At the r2SCAN+SOC level, a neutral Ga vacancy in MgPt2Ga (space group I4/mmm) (32-atom cell, from the pure elements) shows an E_form of 1.2 eV.
At the hybrid DFT (HSE06) level, a neutral Au-on-Cu antisite (site 2 of 7) in AuCu14Al (space group Amm2) (48-atom cell, from the pure elements) (remark: doubtful: it includes the strain energy of another functional's geometry) shows an E_form of 0.0 eV.
According to DFT (LDA), a neutral copper-on-arsenic antisite in AsCaCu (space group I41md) (30-atom supercell, referenced to the pure elements) (remark: doubtful: it includes the strain energy of another functional's geometry) has an E_form of 2.6 eV.
According to PET-OMat-S (machine-learned potential), a neutral vacant magnesium site in AsMg4P2Rb (space group P4/mmm) (32-atom supercell, referenced to the pure elements) has an E_form of 2.7 eV.
According to DFT (PBEsol), a neutral aluminum-on-tellurium antisite (site 2 of 2) in Al2SrTe4 (space group Cccm) (28-atom supercell, referenced to the pure elements) (remark: doubtful) has an E_form of 3.6 eV.
At the DFT (LDA) level, a neutral vacant lithium site in AlH6K2Li (space group Fm-3m) (40-atom supercell, referenced to the pure elements) (remark: doubtful: it includes the strain energy of another functional's geometry) shows an E_form of 2.8 eV.
At the DFT (r2SCAN) level, a neutral cobalt-on-silicon antisite (site 1 of 3) in Co6Hf2Si6Zr (space group C2/m) (30-atom supercell, referenced to the pure elements) shows an E_form of 2.3 eV.
At the DFT (PBEsol) level, a neutral vacant gold site in AuS2Sc4Se (space group P2/m) (32-atom supercell, referenced to the pure elements) shows an E_form of 1.4 eV.
At the DFT (PBEsol) level, a neutral vacant phosphorus site in Ba2HgPSb (space group P-1) (30-atom supercell, referenced to the pure elements) shows an E_form of 1.4 eV.
According to DFT (PBEsol), a neutral nitrogen self-interstitial in N3Y4Zn (space group P63/mmc) (48-atom supercell, referenced to the pure elements) has an E_form of -1.1 eV.
At the DFT (PBEsol) level, a neutral vacant niobium site (next to 1 Al, 12 Fe and 3 Ta) in AlFe8Nb2Ta (space group P3m1) (36-atom supercell, referenced to the pure elements) shows an E_form of 3.6 eV.
According to OFR2, a neutral vacant niobium site in C2NbSi (space group Pmn21) (32-atom supercell, referenced to the pure elements) (remark: doubtful: it includes the strain energy of another functional's geometry) has an E_form of 2.6 eV.
At the PBEsol+D3(BJ) level, a neutral vacant germanium site (next to 3 Ge and 1 Sn) in ordered Sn0.25Si0.25Ge0.5 (space group P3m1) (32-atom supercell, referenced to the pure elements) (remark: doubtful) shows an E_form of 2.0 eV.
According to SevenNet-0 (machine-learned potential), a neutral Ga-on-Au antisite (10-fold site) in Au7GaSn2Sb2 (space group I4/mmm) (24-atom cell, from the pure elements) has an E_form of -0.5 eV.
According to PET-OMat-S (machine-learned potential), a neutral vacant aluminum site (site 4 of 4) in Al8Ca3La (space group R3m) (48-atom supercell, referenced to the pure elements) has an E_form of 1.3 eV.
At the DFT (PBEsol) level, a neutral chlorine self-interstitial in ClLaSe (space group Pnma) (24-atom supercell, referenced to the pure elements) shows an E_form of 1.7 eV.